Computed values

| Formula | Symmetry | Method | Result |
|---|---|---|---|
| LiMnP3O9 | P212121 | r²SCAN+U | band gap pressure coefficient -12.8 meV/GPa; calculated volume deformation potential of the band gap aV 1.00 eV; calculated slope of the minimum direct gap vs. ln(V/V0) 0.96 eV; logarithmic volume derivative of the magnetic moment 0.01; bulk modulus 78.6 GPa |
| C7H3Cl2N | C2/m, no. 12 | r²SCAN+rVV10 | band gap pressure coefficient -169 meV/GPa; calculated volume deformation potential of the band gap aV 1.91 eV; calculated slope of the minimum direct gap vs. ln(V/V0) 0.93 eV; bulk modulus 11.3 GPa |
| Ag3AsSe4 | Pmn21, no. 31 | r²SCAN+rVV10 | band gap pressure coefficient 22.5 meV/GPa; calculated volume deformation potential of the band gap aV -0.97 eV; calculated slope of the minimum direct gap vs. ln(V/V0) -2.52 eV; bulk modulus 43.1 GPa |
| Gd3ScO6 | R-3 | r²SCAN | band gap pressure coefficient 22.2 meV/GPa; calculated volume deformation potential of the band gap aV -3.32 eV; calculated slope of the minimum direct gap vs. ln(V/V0) -3.68 eV; logarithmic volume derivative of the magnetic moment 0.02; bulk modulus 149 GPa |
| ScGeF7 | P21/m, no. 11 | r²SCAN | band gap pressure coefficient 107 meV/GPa; calculated volume deformation potential of the band gap aV -9.86 eV; bulk modulus 92.4 GPa |
| K2WOCl5 | I4mm, no. 107 | r²SCAN+U+rVV10 | band gap pressure coefficient -38.5 meV/GPa; calculated volume deformation potential of the band gap aV 0.72 eV; calculated slope of the minimum direct gap vs. ln(V/V0) 0.72 eV; logarithmic volume derivative of the magnetic moment 0.09; bulk modulus 18.7 GPa |
| Ag2As2O7 | C2/m, no. 12 | r²SCAN | band gap pressure coefficient -6.9 meV/GPa; calculated volume deformation potential of the band gap aV 0.44 eV; calculated slope of the minimum direct gap vs. ln(V/V0) -0.06 eV; logarithmic volume derivative of the magnetic moment 0.07; bulk modulus 63.6 GPa |
| CsTa3O6(SeO3)2 | P-3m1, no. 164 | r²SCAN | band gap pressure coefficient 17.6 meV/GPa; calculated volume deformation potential of the band gap aV -0.63 eV; calculated slope of the minimum direct gap vs. ln(V/V0) -0.63 eV; bulk modulus 35.7 GPa |
| BaCuCrS3 | Cmcm, no. 63 | r²SCAN | band gap pressure coefficient 28.3 meV/GPa; calculated volume deformation potential of the band gap aV -1.93 eV; calculated slope of the minimum direct gap vs. ln(V/V0) -1.66 eV; logarithmic volume derivative of the magnetic moment 0.43; bulk modulus 68.2 GPa |
| Cs2AgBiF6 | Fm-3m | r²SCAN | band gap pressure coefficient -32.9 meV/GPa; calculated volume deformation potential of the band gap aV 1.43 eV; calculated slope of the minimum direct gap vs. ln(V/V0) 0.49 eV; bulk modulus 43.4 GPa |
| NH4LiBeF4 | Pna21, no. 33 | r²SCAN | band gap pressure coefficient 142 meV/GPa; calculated volume deformation potential of the band gap aV -5.12 eV; calculated slope of the minimum direct gap vs. ln(V/V0) -5.12 eV; bulk modulus 36.0 GPa |
| NiCo2AsO6 | R3, no. 146 | r²SCAN+U | band gap pressure coefficient 1.4 meV/GPa; calculated volume deformation potential of the band gap aV -0.28 eV; calculated slope of the minimum direct gap vs. ln(V/V0) -0.32 eV; logarithmic volume derivative of the magnetic moment 0.64; bulk modulus 204 GPa |
| BiZnO3 | P-1, no. 2 | r²SCAN | band gap pressure coefficient -15.6 meV/GPa; calculated volume deformation potential of the band gap aV 1.47 eV; calculated slope of the minimum direct gap vs. ln(V/V0) 0.85 eV; bulk modulus 94.6 GPa |
| Yb(NO3)3 | P21/c, no. 14 | r²SCAN+rVV10 | band gap pressure coefficient 31.9 meV/GPa; calculated volume deformation potential of the band gap aV -0.81 eV; calculated slope of the minimum direct gap vs. ln(V/V0) -0.82 eV; logarithmic volume derivative of the magnetic moment -0.03; bulk modulus 25.4 GPa |
| Sr2Ca2Sb2S | I4/mmm, no. 139 | r²SCAN+rVV10 | band gap pressure coefficient -34.4 meV/GPa; calculated volume deformation potential of the band gap aV 1.44 eV; calculated slope of the minimum direct gap vs. ln(V/V0) 1.23 eV; bulk modulus 41.9 GPa |
| CuMgF5 | C2/c, no. 15 | r²SCAN | band gap pressure coefficient 13.0 meV/GPa; calculated volume deformation potential of the band gap aV -1.16 eV; logarithmic volume derivative of the magnetic moment -0.03; bulk modulus 89.0 GPa |
| K3Mo2Br9 | P63/m, no. 176 | r²SCAN+U+rVV10 | band gap pressure coefficient -93.8 meV/GPa; calculated volume deformation potential of the band gap aV 1.38 eV; calculated slope of the minimum direct gap vs. ln(V/V0) 1.38 eV; logarithmic volume derivative of the magnetic moment 0.12; bulk modulus 14.8 GPa |
| CoNb2(P2O7)3 | P21/c, no. 14 | r²SCAN+U | band gap pressure coefficient -13.4 meV/GPa; calculated volume deformation potential of the band gap aV 0.45 eV; calculated slope of the minimum direct gap vs. ln(V/V0) 0.38 eV; logarithmic volume derivative of the magnetic moment -0.01; bulk modulus 33.9 GPa |
| Ag2BeGeS4 | I-4, no. 82 | r²SCAN | band gap pressure coefficient 44.9 meV/GPa; calculated volume deformation potential of the band gap aV -3.18 eV; calculated slope of the minimum direct gap vs. ln(V/V0) -3.18 eV; bulk modulus 70.8 GPa |
| ordered Sr0.5Ca0.5Se | P4/mmm, no. 123 | r²SCAN+rVV10 | band gap pressure coefficient -44.3 meV/GPa; calculated volume deformation potential of the band gap aV 2.20 eV; calculated slope of the minimum direct gap vs. ln(V/V0) 2.20 eV; bulk modulus 49.8 GPa |
| C34H42Cl2N2 | P-1, no. 2 | r²SCAN+rVV10 | band gap pressure coefficient -20.7 meV/GPa; calculated volume deformation potential of the band gap aV 0.24 eV; calculated slope of the minimum direct gap vs. ln(V/V0) 0.12 eV; bulk modulus 11.4 GPa |
| CuRhSe2 | R-3m | r²SCAN | band gap pressure coefficient -15.0 meV/GPa; calculated volume deformation potential of the band gap aV 1.25 eV; calculated slope of the minimum direct gap vs. ln(V/V0) 0.55 eV; bulk modulus 83.2 GPa |
| SnP2S6 | R3 | r²SCAN+rVV10 | band gap pressure coefficient 36.1 meV/GPa; calculated volume deformation potential of the band gap aV -0.76 eV; calculated slope of the minimum direct gap vs. ln(V/V0) 0.24 eV; bulk modulus 21.1 GPa |
| Mg3TeSe2 | Cc, no. 9 | r²SCAN+rVV10 | band gap pressure coefficient 90.2 meV/GPa; calculated volume deformation potential of the band gap aV -4.17 eV; calculated slope of the minimum direct gap vs. ln(V/V0) -4.35 eV; bulk modulus 46.3 GPa |